Calculated properties

formula, method, remark, thermochemical onset at 0 K [eV]
gas-phase dissociative electron attachment e⁻ + AlH2(NEtMe2) → AlH(NEtMe2)⁻ (as loosely held pieces) + H, CCSD(T)//ωB97X-D3(BJ), not checked against measurements, 2.85